Relaxed structures from a DFT study of Ni on Al's site at the threading edge (a-type) dislocation in AlN (P63mc)

They can include metastable forms and reference structures, such as a clean host or a free molecule. Learned potentials proposed many of the starting structures, and made any amorphous part.

The defect in the dipole's cell (Al339N340Ni, charge -2, net moment 1 μB), relaxed in r2SCAN:
680
Lattice="26.4386 0 -0.0002 1.6211 26.9622 -0.0001 0 0 9.9566" pbc="T T T"
Ni 24.3 21.729 0.068
N 8.972 9.055 1.822
N 22.161 16.214 1.829
N 20.837 19.076 1.843
N 18.927 0.19 1.895
N 22.203 0.167 1.894
N 15.629 0.33 1.894
N 25.517 0.279 1.896
N 2.401 0.444 1.894
N 12.308 0.531 1.895
N 5.72 0.604 1.895
N 9.011 0.653 1.897
N 20.58 2.819 1.893
N 23.822 2.843 1.894
N 17.335 2.888 1.894
N 0.663 2.957 1.895
N 14.046 3.045 1.896
N 3.981 3.123 1.897
N 7.342 3.313 1.9
N 10.695 3.271 1.899
N 19.015 5.507 1.891
N 22.196 5.482 1.891
N 25.388 5.537 1.893
N 15.812 5.615 1.896
N 2.18 5.672 1.898
N 12.542 5.821 1.904
N 5.478 5.89 1.906
N 8.976 6.246 1.93
N 20.657 8.179 1.882
N 23.723 8.192 1.883
N 17.61 8.262 1.883
N 26.774 8.3 1.884
N 14.618 8.437 1.881
N 3.328 8.495 1.88
N 11.738 8.71 1.859
N 6.193 8.78 1.856
N 19.198 10.932 1.873
N 22.182 10.88 1.872
N 25.165 10.962 1.875
N 16.255 11.109 1.877
N 1.667 11.159 1.878
N 13.353 11.347 1.873
N 4.573 11.399 1.872
N 7.475 11.627 1.858
N 10.468 11.606 1.859
N 20.697 13.587 1.858
N 23.649 13.609 1.862
N 17.782 13.778 1.869
N 26.56 13.829 1.873
N 14.878 14.014 1.874
N 3.037 14.052 1.874
N 5.971 14.247 1.87
N 11.958 14.225 1.871
N 8.968 14.306 1.869
N 19.291 16.422 1.852
N 25.023 16.483 1.864
N 1.498 16.713 1.872
N 16.403 16.685 1.869
N 4.451 16.893 1.873
N 13.467 16.877 1.873
N 7.455 16.984 1.875
N 10.475 16.978 1.874
N 23.412 19.12 1.862
N 18.022 19.344 1.853
N 26.288 19.353 1.87
N 2.842 19.525 1.871
N 15.069 19.523 1.871
N 5.895 19.634 1.878
N 12.04 19.634 1.877
N 8.971 19.673 1.879
N 20.323 21.842 1.892
N 16.994 22.073 1.886
N 27.384 22.066 1.889
N 4.196 22.224 1.886
N 13.765 22.238 1.884
N 7.395 22.311 1.885
N 10.577 22.317 1.885
N 22.17 24.449 1.897
N 25.541 24.548 1.898
N 18.833 24.576 1.891
N 2.446 24.74 1.889
N 15.511 24.781 1.889
N 5.738 24.892 1.89
N 12.237 24.926 1.89
N 8.993 24.964 1.89
N 23.927 21.791 2.089
Al 22.144 17.954 2.435
Al 19.369 18.22 2.44
Al 22.179 20.649 2.392
Al 18.601 21.083 2.432
Al 25.731 21.106 2.413
Al 20.489 23.621 2.446
Al 23.869 23.611 2.437
Al 18.948 1.987 2.471
Al 22.202 1.964 2.47
Al 15.668 2.127 2.472
Al 25.479 2.068 2.473
Al 2.349 2.231 2.474
Al 12.343 2.333 2.473
Al 5.686 2.405 2.474
Al 9.012 2.466 2.473
Al 20.6 4.612 2.475
Al 23.801 4.635 2.476
Al 0.59 4.744 2.478
Al 17.393 4.681 2.476
Al 14.145 4.835 2.479
Al 3.866 4.908 2.48
Al 7.242 5.109 2.494
Al 10.816 5.053 2.506
Al 19.107 7.301 2.479
Al 22.193 7.275 2.478
Al 25.282 7.331 2.48
Al 16.05 7.408 2.482
Al 1.905 7.461 2.483
Al 13.055 7.592 2.485
Al 4.893 7.652 2.485
Al 7.698 7.95 2.494
Al 10.208 7.898 2.488
Al 20.677 9.971 2.477
Al 23.695 9.985 2.477
Al 17.677 10.058 2.478
Al 26.692 10.098 2.479
Al 14.727 10.239 2.478
Al 3.2 10.295 2.478
Al 11.824 10.494 2.474
Al 6.098 10.55 2.475
Al 8.965 10.755 2.474
Al 19.196 12.718 2.472
Al 22.179 12.664 2.471
Al 25.158 12.752 2.474
Al 16.266 12.91 2.473
Al 1.642 12.963 2.475
Al 13.357 13.142 2.474
Al 4.558 13.187 2.475
Al 7.481 13.378 2.478
Al 10.445 13.36 2.478
Al 20.683 15.357 2.461
Al 23.654 15.384 2.466
Al 17.783 15.575 2.466
Al 26.54 15.633 2.469
Al 14.884 15.814 2.471
Al 3.019 15.851 2.473
Al 5.97 16.025 2.476
Al 11.948 16.004 2.476
Al 8.963 16.079 2.477
Al 24.906 18.285 2.458
Al 1.385 18.517 2.464
Al 16.503 18.489 2.463
Al 4.388 18.682 2.47
Al 13.53 18.666 2.47
Al 7.438 18.767 2.473
Al 10.497 18.762 2.473
Al 2.606 21.303 2.454
Al 15.337 21.3 2.457
Al 5.811 21.419 2.467
Al 12.15 21.419 2.466
Al 8.984 21.459 2.469
Al 27.246 23.841 2.457
Al 17.134 23.857 2.456
Al 4.116 24.007 2.465
Al 13.846 24.026 2.464
Al 7.375 24.1 2.468
Al 10.606 24.108 2.468
Al 22.185 26.255 2.463
Al 25.496 26.342 2.46
Al 18.882 26.372 2.465
Al 2.387 26.522 2.469
Al 15.558 26.575 2.466
Al 5.706 26.682 2.469
Al 12.26 26.725 2.468
Al 8.993 26.762 2.469
N 10.242 7.817 4.344
N 7.669 7.853 4.344
N 8.963 10.724 4.331
N 20.667 15.315 4.338
N 23.672 15.342 4.343
N 22.161 17.873 4.298
N 19.337 18.163 4.316
N 24.91 18.268 4.349
N 18.945 2.015 4.384
N 22.204 2 4.383
N 25.487 2.11 4.382
N 15.662 2.154 4.384
N 2.356 2.267 4.384
N 5.692 2.436 4.389
N 12.334 2.363 4.388
N 9.011 2.491 4.389
N 20.6 4.63 4.38
N 17.394 4.697 4.382
N 23.802 4.657 4.38
N 0.59 4.768 4.381
N 3.863 4.931 4.386
N 14.145 4.856 4.386
N 7.251 5.137 4.394
N 10.786 5.095 4.393
N 19.11 7.3 4.372
N 22.193 7.277 4.372
N 25.278 7.331 4.372
N 16.061 7.399 4.371
N 1.891 7.453 4.37
N 4.86 7.625 4.364
N 13.082 7.567 4.365
N 17.668 10.04 4.366
N 20.673 9.958 4.365
N 23.699 9.972 4.365
N 26.699 10.08 4.367
N 14.718 10.215 4.367
N 3.205 10.273 4.367
N 6.101 10.52 4.355
N 11.818 10.465 4.358
N 22.18 12.64 4.356
N 19.18 12.691 4.356
N 25.174 12.724 4.359
N 1.657 12.938 4.365
N 16.246 12.882 4.363
N 13.34 13.117 4.363
N 4.572 13.163 4.362
N 10.435 13.338 4.354
N 7.487 13.357 4.354
N 17.761 15.541 4.352
N 26.552 15.609 4.358
N 3.034 15.827 4.363
N 14.867 15.789 4.362
N 5.981 16.008 4.362
N 11.937 15.986 4.362
N 8.963 16.065 4.361
N 1.397 18.494 4.357
N 16.491 18.463 4.357
N 4.398 18.671 4.366
N 13.524 18.654 4.365
N 7.443 18.762 4.368
N 10.496 18.756 4.367
N 21.901 20.616 4.388
N 18.574 21.082 4.371
N 25.861 21.125 4.357
N 2.637 21.311 4.366
N 15.333 21.304 4.373
N 5.821 21.427 4.373
N 12.15 21.426 4.374
N 8.988 21.466 4.374
N 20.492 23.654 4.379
N 23.918 23.73 4.379
N 17.126 23.884 4.375
N 27.272 23.892 4.375
N 4.129 24.035 4.377
N 13.841 24.047 4.377
N 7.381 24.12 4.378
N 10.606 24.126 4.378
N 22.186 26.296 4.386
N 18.875 26.401 4.383
N 25.513 26.415 4.376
N 2.4 26.568 4.381
N 15.549 26.606 4.382
N 5.715 26.715 4.383
N 8.995 26.787 4.383
N 12.255 26.751 4.382
Al 12.553 5.824 4.941
Al 5.458 5.897 4.939
Al 8.967 6.299 4.863
Al 8.968 8.996 4.943
Al 19.294 16.406 4.948
Al 20.867 18.998 4.903
Al 20.383 21.814 4.918
Al 17.02 22.08 4.944
Al 18.937 0.198 4.957
Al 22.208 0.186 4.96
Al 15.636 0.343 4.956
Al 25.516 0.311 4.96
Al 2.398 0.471 4.96
Al 12.31 0.548 4.956
Al 5.718 0.624 4.958
Al 9.011 0.669 4.957
Al 20.582 2.831 4.961
Al 17.34 2.899 4.959
Al 23.822 2.86 4.96
Al 0.66 2.979 4.96
Al 3.975 3.146 4.958
Al 14.05 3.062 4.957
Al 7.34 3.333 4.952
Al 10.695 3.295 4.951
Al 19.021 5.513 4.961
Al 22.196 5.489 4.961
Al 25.382 5.547 4.96
Al 15.825 5.62 4.957
Al 2.165 5.682 4.956
Al 20.659 8.177 4.964
Al 23.722 8.191 4.964
Al 17.614 8.255 4.965
Al 26.769 8.296 4.965
Al 14.625 8.421 4.965
Al 3.318 8.481 4.965
Al 6.196 8.743 4.957
Al 11.735 8.677 4.957
Al 19.193 10.922 4.965
Al 22.183 10.874 4.965
Al 25.17 10.954 4.965
Al 1.672 11.147 4.965
Al 16.247 11.093 4.964
Al 13.342 11.326 4.963
Al 4.58 11.379 4.964
Al 7.482 11.6 4.963
Al 10.454 11.578 4.962
Al 20.692 13.575 4.962
Al 23.657 13.599 4.963
Al 17.772 13.762 4.959
Al 26.565 13.822 4.961
Al 3.045 14.039 4.963
Al 14.866 13.995 4.962
Al 5.979 14.231 4.965
Al 11.945 14.207 4.964
Al 8.965 14.293 4.964
Al 22.163 16.197 4.956
Al 25.014 16.485 4.957
Al 1.494 16.706 4.961
Al 16.404 16.669 4.957
Al 4.45 16.883 4.965
Al 13.464 16.863 4.963
Al 7.454 16.977 4.965
Al 10.473 16.97 4.965
Al 23.353 19.086 4.99
Al 18.064 19.318 4.953
Al 26.262 19.353 4.955
Al 2.824 19.522 4.963
Al 15.089 19.513 4.961
Al 5.887 19.634 4.964
Al 12.047 19.631 4.964
Al 8.971 19.673 4.964
Al 24.286 22.004 5.009
Al 27.415 22.095 4.951
Al 4.191 22.237 4.957
Al 13.777 22.246 4.956
Al 7.392 22.322 4.96
Al 10.58 22.326 4.96
Al 22.2 24.457 4.962
Al 18.857 24.576 4.951
Al 25.564 24.62 4.972
Al 2.441 24.769 4.96
Al 15.522 24.795 4.954
Al 5.733 24.911 4.959
Al 12.241 24.941 4.957
Al 8.993 24.979 4.959
N 11.738 8.709 6.838
N 6.193 8.78 6.834
N 8.972 9.055 6.801
N 4.573 11.399 6.849
N 7.475 11.627 6.837
N 10.468 11.605 6.838
N 20.697 13.588 6.838
N 23.649 13.612 6.84
N 17.78 13.774 6.846
N 5.971 14.247 6.849
N 11.958 14.225 6.849
N 8.968 14.306 6.848
N 22.161 16.217 6.814
N 19.285 16.412 6.828
N 25.017 16.503 6.841
N 1.499 16.715 6.847
N 16.402 16.684 6.847
N 20.804 19.007 6.767
N 23.389 19.179 6.844
N 18.017 19.338 6.837
N 26.302 19.359 6.822
N 15.065 19.523 6.848
N 20.31 21.811 6.836
N 24.267 21.94 6.822
N 27.454 22.085 6.842
N 18.932 0.181 6.871
N 22.208 0.167 6.876
N 15.632 0.325 6.871
N 25.526 0.295 6.872
N 2.405 0.449 6.871
N 12.309 0.53 6.872
N 5.721 0.606 6.873
N 9.012 0.653 6.875
N 20.58 2.819 6.871
N 23.822 2.845 6.872
N 17.337 2.885 6.872
N 0.666 2.962 6.873
N 14.048 3.043 6.875
N 3.982 3.125 6.875
N 7.342 3.314 6.878
N 10.696 3.27 6.877
N 19.015 5.507 6.87
N 22.195 5.482 6.869
N 25.388 5.538 6.871
N 15.813 5.614 6.875
N 2.181 5.674 6.876
N 12.542 5.82 6.883
N 5.478 5.891 6.885
N 8.976 6.246 6.909
N 20.657 8.179 6.861
N 23.723 8.193 6.861
N 17.61 8.262 6.861
N 26.774 8.302 6.862
N 14.618 8.436 6.859
N 3.328 8.496 6.858
N 19.198 10.932 6.852
N 22.182 10.881 6.851
N 25.165 10.964 6.853
N 16.254 11.108 6.855
N 1.666 11.162 6.856
N 13.353 11.347 6.851
N 26.557 13.836 6.851
N 14.877 14.013 6.852
N 3.037 14.053 6.851
N 4.451 16.892 6.852
N 13.467 16.877 6.851
N 7.455 16.983 6.853
N 10.475 16.978 6.853
N 2.847 19.526 6.851
N 5.897 19.634 6.855
N 12.039 19.635 6.855
N 8.972 19.672 6.857
N 16.986 22.075 6.851
N 4.212 22.227 6.858
N 13.763 22.238 6.86
N 7.399 22.312 6.862
N 10.577 22.318 6.862
N 22.185 24.425 6.873
N 18.84 24.561 6.867
N 25.59 24.6 6.873
N 2.461 24.752 6.866
N 15.511 24.78 6.866
N 5.742 24.894 6.867
N 12.238 24.927 6.868
N 8.994 24.965 6.868
Al 15.67 2.124 7.45
Al 20.682 15.357 7.445
Al 23.659 15.388 7.448
Al 17.778 15.568 7.445
Al 26.536 15.643 7.448
Al 14.883 15.813 7.45
Al 22.16 17.952 7.436
Al 19.344 18.193 7.434
Al 24.905 18.324 7.446
Al 1.389 18.516 7.448
Al 16.492 18.486 7.444
Al 4.392 18.681 7.45
Al 13.527 18.666 7.449
Al 21.733 20.543 7.411
Al 18.549 21.084 7.42
Al 25.866 21.125 7.431
Al 2.637 21.308 7.443
Al 15.329 21.301 7.435
Al 5.819 21.42 7.445
Al 12.149 21.42 7.444
Al 8.986 21.459 7.447
Al 20.495 23.608 7.433
Al 17.131 23.857 7.436
Al 27.27 23.852 7.443
Al 4.124 24.009 7.444
Al 13.845 24.027 7.442
Al 7.377 24.1 7.446
Al 10.606 24.108 7.446
Al 18.886 26.364 7.442
Al 2.393 26.531 7.449
Al 15.559 26.575 7.444
Al 5.708 26.684 7.448
Al 12.26 26.726 7.446
Al 8.993 26.763 7.448
Al 18.95 1.982 7.45
Al 22.202 1.964 7.453
Al 25.484 2.076 7.455
Al 2.351 2.235 7.453
Al 12.344 2.332 7.451
Al 5.687 2.407 7.452
Al 9.012 2.466 7.451
Al 20.599 4.612 7.454
Al 23.8 4.637 7.455
Al 0.592 4.748 7.457
Al 17.394 4.679 7.455
Al 14.146 4.834 7.457
Al 3.867 4.91 7.458
Al 7.242 5.11 7.472
Al 10.817 5.053 7.484
Al 19.107 7.301 7.458
Al 22.193 7.276 7.457
Al 25.282 7.332 7.459
Al 16.05 7.407 7.46
Al 1.905 7.463 7.462
Al 13.055 7.591 7.463
Al 4.892 7.653 7.463
Al 10.208 7.897 7.466
Al 7.697 7.95 7.472
Al 20.677 9.971 7.455
Al 23.695 9.986 7.456
Al 17.677 10.058 7.457
Al 26.692 10.099 7.457
Al 14.726 10.238 7.456
Al 3.199 10.296 7.456
Al 11.824 10.493 7.452
Al 6.098 10.551 7.454
Al 8.965 10.755 7.452
Al 19.196 12.718 7.451
Al 22.181 12.665 7.45
Al 25.158 12.754 7.453
Al 16.265 12.907 7.452
Al 1.64 12.966 7.452
Al 13.357 13.142 7.452
Al 4.557 13.188 7.454
Al 7.481 13.378 7.456
Al 10.445 13.36 7.456
Al 3.018 15.85 7.451
Al 5.971 16.024 7.455
Al 11.948 16.004 7.454
Al 8.963 16.079 7.455
Al 7.44 18.767 7.451
Al 10.496 18.762 7.451
Al 23.936 23.625 7.491
Al 22.191 26.242 7.452
Al 25.513 26.363 7.464
N 19.111 7.3 9.35
N 16.061 7.4 9.349
N 1.891 7.453 9.349
N 4.86 7.625 9.342
N 13.083 7.567 9.343
N 10.242 7.817 9.323
N 7.669 7.853 9.322
N 17.67 10.042 9.344
N 20.674 9.959 9.343
N 23.698 9.972 9.344
N 26.699 10.08 9.345
N 14.719 10.216 9.345
N 3.205 10.272 9.345
N 6.102 10.519 9.333
N 11.819 10.465 9.336
N 8.963 10.724 9.31
N 22.181 12.643 9.334
N 19.185 12.698 9.336
N 25.173 12.725 9.337
N 1.658 12.935 9.342
N 16.248 12.883 9.341
N 13.34 13.117 9.341
N 4.574 13.16 9.341
N 10.435 13.338 9.332
N 7.488 13.356 9.332
N 20.682 15.336 9.318
N 23.675 15.347 9.321
N 17.765 15.542 9.331
N 26.557 15.601 9.336
N 3.04 15.819 9.341
N 14.869 15.788 9.34
N 5.983 16.006 9.34
N 11.938 15.986 9.34
N 8.964 16.065 9.34
N 22.216 17.937 9.292
N 19.351 18.165 9.308
N 24.948 18.25 9.319
N 1.426 18.472 9.339
N 16.491 18.462 9.334
N 4.408 18.669 9.344
N 13.524 18.653 9.344
N 7.446 18.761 9.346
N 10.497 18.756 9.346
N 21.641 20.614 9.307
N 18.519 21.097 9.348
N 26.022 21.056 9.303
N 18.941 2.018 9.361
N 22.204 1.995 9.363
N 25.488 2.107 9.363
N 15.66 2.156 9.362
N 2.356 2.267 9.363
N 5.692 2.436 9.367
N 12.333 2.364 9.367
N 9.011 2.492 9.367
N 20.6 4.629 9.358
N 17.394 4.698 9.36
N 23.801 4.654 9.359
N 0.589 4.767 9.36
N 3.863 4.931 9.365
N 14.145 4.857 9.364
N 7.251 5.137 9.372
N 10.785 5.096 9.371
N 22.193 7.277 9.35
N 25.278 7.331 9.35
N 2.666 21.315 9.356
N 15.32 21.306 9.351
N 5.83 21.429 9.353
N 12.148 21.426 9.352
N 8.989 21.467 9.353
N 20.468 23.656 9.354
N 23.891 23.785 9.36
N 17.116 23.889 9.354
N 27.279 23.886 9.358
N 4.134 24.037 9.357
N 13.838 24.048 9.355
N 7.383 24.121 9.357
N 10.606 24.126 9.356
N 22.168 26.305 9.365
N 18.869 26.405 9.359
N 25.521 26.404 9.374
N 2.402 26.567 9.361
N 15.546 26.609 9.36
N 5.716 26.716 9.361
N 8.995 26.788 9.361
N 12.255 26.752 9.361
Al 8.968 6.299 9.841
Al 18.931 0.2 9.934
Al 22.206 0.169 9.931
Al 15.634 0.346 9.934
Al 25.513 0.301 9.94
Al 2.397 0.469 9.939
Al 5.718 0.625 9.937
Al 12.309 0.55 9.934
Al 9.011 0.67 9.935
Al 20.582 2.827 9.938
Al 17.339 2.901 9.937
Al 23.821 2.855 9.938
Al 0.659 2.977 9.939
Al 3.975 3.145 9.937
Al 14.05 3.063 9.935
Al 7.34 3.334 9.93
Al 10.695 3.296 9.929
Al 19.021 5.512 9.939
Al 22.196 5.488 9.94
Al 25.382 5.546 9.939
Al 15.825 5.621 9.935
Al 2.165 5.681 9.935
Al 12.553 5.825 9.919
Al 5.458 5.896 9.917
Al 20.659 8.178 9.943
Al 23.721 8.191 9.943
Al 17.615 8.256 9.943
Al 26.768 8.296 9.943
Al 14.625 8.422 9.944
Al 3.318 8.48 9.943
Al 6.196 8.742 9.935
Al 11.735 8.677 9.935
Al 8.968 8.996 9.922
Al 19.195 10.926 9.943
Al 22.183 10.877 9.943
Al 25.17 10.954 9.944
Al 1.673 11.146 9.943
Al 16.248 11.093 9.943
Al 13.343 11.326 9.942
Al 4.581 11.378 9.942
Al 7.482 11.6 9.941
Al 10.454 11.578 9.941
Al 20.698 13.588 9.939
Al 23.657 13.605 9.941
Al 17.774 13.764 9.939
Al 26.567 13.819 9.939
Al 3.047 14.034 9.942
Al 14.867 13.995 9.94
Al 5.979 14.231 9.943
Al 11.946 14.207 9.943
Al 8.966 14.293 9.942
Al 22.182 16.24 9.927
Al 19.297 16.409 9.931
Al 25.02 16.49 9.93
Al 1.501 16.697 9.939
Al 16.406 16.669 9.936
Al 4.452 16.882 9.942
Al 13.465 16.862 9.942
Al 7.455 16.976 9.943
Al 10.473 16.97 9.943
Al 20.883 19.007 9.942
Al 23.448 19.247 9.938
Al 18.065 19.324 9.929
Al 26.288 19.34 9.937
Al 2.833 19.522 9.938
Al 15.089 19.513 9.94
Al 5.892 19.635 9.942
Al 12.048 19.631 9.942
Al 8.973 19.673 9.943
Al 20.325 21.822 9.946
Al 16.999 22.085 9.935
Al 27.418 22.086 9.939
Al 4.202 22.24 9.94
Al 13.772 22.248 9.936
Al 7.396 22.323 9.94
Al 10.58 22.327 9.939
Al 22.211 24.441 9.924
Al 18.852 24.58 9.929
Al 25.516 24.554 9.933
Al 2.437 24.765 9.936
Al 15.518 24.798 9.933
Al 5.734 24.912 9.938
Al 12.24 24.942 9.936
Al 8.993 24.98 9.937
